Calculated properties

- Ni2FeMn (P4/mmm, #123): DFT-PBEsol lattice constant a 3.496 Å, lattice constant c 3.539 Å
- ZnCuBa2O4 (P4/mmm, #123): DFT-PBEsol lattice constant a 3.848 Å, lattice constant c 9.201 Å
- Hf5Si3 (P63/mcm, #193), K_Hf center (15-fold site), 1 in 20: DFT (r2SCAN) lattice constant a 7.885 Å, lattice constant c 5.557 Å, mean distance from the doped site to its 15 nearest neighbours 3.284 Å, change in volume per atom 2.204 %
- TaCrP (P-62m): DFT (r2SCAN) lattice constant a 6.424 Å, lattice constant c 3.310 Å, density 11.12 g/cm³, mean distance to the nearest neighbour 2.424 Å, mean distance from Ta to its 11 nearest neighbours 2.692 Å